Simulation summary

slab model of the monoclinic Hf0.5Zr0.5O2 (-111) surface (P21/c, free-standing, 5 cation layers), Hf planes alternating with Zr planes, HCl coverage: 1 per 44 Å² cell on each face by r2SCAN+rVV10 (remark: not checked against measurements) -> mean bond length in cation layer 1 (counted from the surface, mean of both faces) 2.148 Å, mean bond length in cation layer 2 (counted from the surface, mean of both faces) 2.135 Å, mean bond length in cation layer 3 (counted from the surface, mean of both faces) 2.134 Å
a free-standing (210) film of 12 cation layers cut from antipolar orthorhombic (Pbca) HfO2, indexed on a 10.0 × 5.2 × 5.0 Å cell, bare by r2SCAN+rVV10 (remark: not checked against measurements) -> mean bond length in cation layer 1 (counted from the surface, mean of both faces) 2.061 Å, mean bond length in cation layer 2 (counted from the surface, mean of both faces) 2.128 Å, mean bond length in cation layer 3 (counted from the surface, mean of both faces) 2.127 Å, mean bond length in cation layer 4 (counted from the surface, mean of both faces) 2.132 Å, mean bond length in cation layer 5 (counted from the surface, mean of both faces) 2.133 Å, mean bond length in cation layer 6 (counted from the surface, mean of both faces) 2.133 Å
free-standing (100) slab of polar orthorhombic (Pca21) ZrO2 with 2 cation layers, polar along c, each face carrying 2 H2O per 26 Å² surface cell by r2SCAN+rVV10 (remark: not checked against measurements) -> mean bond length in cation layer 1 (counted from the surface, mean of both faces) 2.140 Å
4-cation-layer rutile (P42/mnm) TiO2(110) slab in vacuum, 2×1 surface unit cell, area 38 Å², HF adsorbed on both sides, 2 on each by r2SCAN+rVV10 (remark: not checked against measurements) -> mean bond length in cation layer 1 (counted from the surface, mean of both faces) 1.936 Å, mean bond length in cation layer 2 (counted from the surface, mean of both faces) 1.949 Å